Computed values

Formula, Symmetry, Case, Functional, Remark, Result
zinc-blende hafnium carbide, F-43m, "(110) surface plane, 8.9-Å-thick slab", GGA-PBE, -, mean distance to the closest neighbouring atom 2.127 Å; slab thickness d between the centres of the outermost atoms 6.992 Å; shortest interatomic distance d_min 2.102 Å
chromium diantimonide (CrSb2), Pnnm, "(010) surface plane, 10.3-Å-thick slab", GGA-PBE, not the ground state, mean distance to the closest neighbouring atom 2.735 Å; slab thickness d between the centres of the outermost atoms 9.243 Å; shortest interatomic distance d_min 2.692 Å
ZrSiN2F2, Fdd2, "(010) surface plane, 7.4-Å-thick slab", GGA-PBEsol, -, mean distance to the closest neighbouring atom 1.749 Å; slab thickness d between the centres of the outermost atoms 7.333 Å; shortest interatomic distance d_min 1.642 Å
wurtzite zinc selenide, P6_3mc, "(10-10) surface plane, 10.3-Å-thick slab", GGA-PBEsol, -, mean distance to the closest neighbouring atom 2.392 Å; slab thickness d between the centres of the outermost atoms 8.467 Å; shortest interatomic distance d_min 2.326 Å
Ca3S2Se, P-6m2, "(11-20) surface, 8.0 Å film", r²SCAN, -, mean distance to the closest neighbouring atom 2.730 Å; slab thickness d between the centres of the outermost atoms 6.415 Å; shortest interatomic distance d_min 2.677 Å
hcp copper, -, "(0001) surface plane, 4.1-Å-thick slab", r²SCAN, -, mean distance to the closest neighbouring atom 2.518 Å; slab thickness d between the centres of the outermost atoms 2.050 Å; shortest interatomic distance d_min 2.518 Å
Ru2CoAl3, Cmmm, "(100) surface plane, 4.1-Å-thick slab", GGA-PBEsol, -, mean distance to the closest neighbouring atom 2.423 Å; slab thickness d between the centres of the outermost atoms 2.736 Å; shortest interatomic distance d_min 2.420 Å
chromium silicon telluride (CrSiTe3), R-3, "nanosheet, 1-layer", r2SCAN+D3(BJ), -, mean distance to the closest neighbouring atom 2.521 Å; out-of-plane distance between the outermost atoms 3.469 Å; lattice parameter along the a axis 6.786 Å